Computed values

## trigonal Cd3S2Se4Zn3 (P3m1), uniaxially strained by +1.6% along [1-100], zero transverse strain
r²SCAN results
E(ε) − E(0): 1.661 meV atom⁻¹
uniaxial normal stress (compression negative): 1.335 GPa

## tetragonal As4Be2SiSn (I-4), (110) in-plane biaxial strain of +0.8%
GGA-PBEsol results
E(ε) − E(0): 1.325 meV atom⁻¹
mean in-plane normal stress in the tension-positive convention: 1.296 GPa